amorphous SiO2 with 4.1 OH per nm², reaction O-H* + Mn(iPr-amd)2 → O-Mn(iPr-amd)* + HiPr-amd (Mn(iPr-amd)2 = bis(N,N'-diisopropylacetamidinato)manganese) at a full inhibitor layer of (dimethylamino)trimethylsilane (bound by SiMe3(NMe2) + H* → SiC3H9* + C2H7N; 2.8 per nm²), 1.45 nm² cell, gas at 10 Pa by transition-state theory on HSE06-D3(BJ)//r2SCAN+rVV10 (remark: not checked against measurements; a higher saddle may lie on the way; one patch of a glass that a learned potential made; the slab has a lower form; with estimated vibrations) → Ea(from adsorbed state, 250 °C) in the Arrhenius rate law 3.20 eV, lg(k/s⁻¹) for the reaction starting from the adsorbed state, 250 °C -21.6, decadic logarithm of the reverse reaction rate constant, k in s⁻¹, at 250 °C 0.4, log10 γ (γ = reaction probability per collision) at 250 °C -33.7
Cu (100), bare, tricarbonyl(trimethylenemethane)ruthenium adsorbed, 1.01 nm² periodic slab model by r2SCAN+rVV10 (remark: the adsorbed molecule has a nearly broken bond) → molecular ΔE_ads (negative for binding) -2.06 eV
hydroxyl-covered (-111) face of monoclinic-phase HfO₂ with 2.3 singly coordinated and 2.3 bridging OH species per nm², reaction O-H* + RuCp2 → O-Ru(C5H5)* + CpH (RuCp2 = bis(cyclopentadienyl)ruthenium), A = 1.31 nm², P = 10 Pa by transition-state theory on r2SCAN+rVV10 (remark: this method missed its lab check on sticking probabilities; the reference surface relaxed to a lower form) → Ea(from adsorbed state, 250 °C) in the Arrhenius rate law 1.90 eV, log10(A / s⁻¹) for the reaction from the adsorbed state at 250 °C 12.1, lg(k/s⁻¹) for the reaction starting from the adsorbed state, 250 °C -6.2, decadic logarithm of the reverse reaction rate constant, k in s⁻¹, at 250 °C 8.7, log10 γ (γ = reaction probability per collision) at 250 °C -15.5
W (110), bare, reaction [C6H5N]H* + AlEt3 → [C6H5N]AlEt2* + C2H6 (AlEt3 = triethylaluminium) at a full inhibitor layer of aniline (bound by aniline → C6H6N* + ½ H2; 2.7 per nm²), A = 1.48 nm², P = 10 Pa by transition-state theory on rev-vdW-DF2//r2SCAN+rVV10 (remark: not checked against measurements; with estimated vibrations) → Ea(from adsorbed state, 250 °C) in the Arrhenius rate law 1.07 eV, lg(k/s⁻¹) for the reaction starting from the adsorbed state, 250 °C 2.7, decadic logarithm of the reverse reaction rate constant, k in s⁻¹, at 250 °C -1.1, Ea,des of the gaseous product at 250 °C (Arrhenius) 0.37 eV, log10[k_des(product) (s⁻¹)] at 250 °C 12.2, log10 γ (γ = reaction probability per collision) at 250 °C -6.5